* unsupported (210) nanosheet comprising 8 cationic layers of antipolar Pbca-Hf0.5Zr0.5O2, indexed with a = 10.0 Å, b = 5.2 Å, c = 5.1 Å, alternating Hf/Zr layers, coverage of 6 H2O per 73 Å² surface cell on each side: PBEsol on r²SCAN+rVV10 geometries (remark: not checked against measurements; sensitive to the arrangement of H) vacuum-level difference ΔE_vac between the two sides (absolute value) 0.15 eV
* unsupported 3-cation-layer HfO2 (100) slab cleaved from the tetragonal P42/nmc phase, indexing cell: 3.6 × 3.6 × 5.2 Å, adsorbates: none: r²SCAN on r²SCAN+rVV10 geometries (remark: not checked against measurements; the film left that phase as it relaxed, and what it became depends on the search) vacuum-level difference ΔE_vac between the two sides (absolute value) 0.51 eV